Calculated properties

Within HSE06 with r²SCAN's spin-orbit shift, a PtSTe/ZrS2 van der Waals heterostructure (remark: unreliable, as it has next to no gap) is found to have a computed bandgap of ZrS2 of 1.98 eV and a computed bandgap of PtSTe of 1.23 eV.

a PtSSe/MoxW1−xS2 (x = 0.5) van der Waals heterostructure was studied in HSE06 with r²SCAN's spin-orbit shift, where its computed bandgap of Mo0.5W0.5S2 equals 2.05 eV and its computed bandgap of PtSSe equals 2.11 eV.

a ZrNCl/CdI2 van der Waals heterostructure was studied in HSE06 with r²SCAN's spin-orbit shift, where its computed bandgap of CdI2 equals 3.12 eV and its computed bandgap of ZrNCl equals 2.88 eV.

Within HSE06 with r²SCAN's spin-orbit shift, LaOBr on In2Se3-tet is found to have a computed bandgap of In2Se3-tet of 1.50 eV and a computed bandgap of LaOBr of 5.54 eV.

Within HSE06 with r²SCAN's spin-orbit shift, a CF/WSi2N4 van der Waals heterostructure is found to have a computed bandgap of WSi2N4 of 2.73 eV and a computed bandgap of CF of 4.91 eV.

a LaOI/MoS2 van der Waals heterostructure was studied in HSE06 with r²SCAN's spin-orbit shift, where its computed bandgap of MoS2 equals 2.07 eV and its computed bandgap of LaOI equals 4.50 eV.

Within HSE06 with r²SCAN's spin-orbit shift, a BiOCl/WSeTe van der Waals heterostructure (remark: unreliable, as it has next to no gap) is found to have a computed bandgap of WSeTe of 1.49 eV and a computed bandgap of BiOCl of 3.51 eV.

a MoSTe/PbI2 van der Waals heterostructure was studied in HSE06 with r²SCAN's spin-orbit shift, where its computed bandgap of PbI2 equals 2.54 eV and its computed bandgap of MoSTe equals 1.49 eV.

a MoSSe/GeH van der Waals heterostructure was studied in HSE06 with r²SCAN's spin-orbit shift, where its computed bandgap of GeH equals 1.95 eV and its computed bandgap of MoSSe equals 1.94 eV.

GaS on HfSe3 was studied in HSE06 with r²SCAN's spin-orbit shift, where its computed bandgap of HfSe3 equals 1.05 eV and its computed bandgap of GaS equals 3.30 eV.

a Ca(OH)2/MoO3 van der Waals heterostructure was studied in HSE06 with r²SCAN's spin-orbit shift (remark: unreliable, as it has next to no gap), where its computed bandgap of MoO3 equals 3.04 eV and its computed bandgap of Ca(OH)2 equals 5.13 eV.

Within HSE06 with r²SCAN's spin-orbit shift, a CdCl2/MoO3 van der Waals heterostructure is found to have a computed bandgap of MoO3 of 3.04 eV and a computed bandgap of CdCl2 of 5.39 eV.